Calculated properties

InGaZnO4 (amorphous, quench rate = 270 K/ps), Zn atom (bonded to 4 O and 1 H; to 4 O without the defect; 1.99 Å from the defect) at interstitial H (charge -1; as H on metal; nearest metals In at 1.8 Å, Zn at 2.0 Å, Zn at 2.5 Å, Ga at 3.2 Å and Zn at 3.2 Å) by r2SCAN (remark: such values missed their lab check; a learned potential made the glass; usually not the lowest form at this charge; includes a lasting rearrangement of the glass) => ⁶⁷Zn C_Q 26.8 MHz, EFG tensor asymmetry 0.69
amorphous Ga-Zn-O with Ga:Zn = 1:5, Zn atom (bonded to 4 O; 3.12 Å from the defect) at interstitial H (charge +1; as a hydroxyl; nearest metals Zn at 2.4 Å, Zn at 2.6 Å, Zn at 2.6 Å, Zn at 3.0 Å and Ga at 3.0 Å) by r2SCAN (remark: such values missed their lab check; a learned potential made the glass) => ⁶⁷Zn C_Q 21.7 MHz, EFG tensor asymmetry 0.47